Computed values

[DFT-r2SCAN] cubic BiNaO6Ti2 (space group #225): shear modulus G = 100 GPa, tensile modulus = 257 GPa
[DD-RSH-CAM with spin-orbit coupling] orthorhombic Cs2KP (space group #59): calculated DD-RSH-CAM minimum direct gap minus fundamental gap = 0.30 eV
[r2SCAN+rVV10] hexagonal Cl5Cs3Mn (space group #193): calculated minimum direct band gap = 2.68 eV
[r2SCAN+rVV10] KLa3GeS3 (space group R3m): magnetic moment = 0.00 μB/atom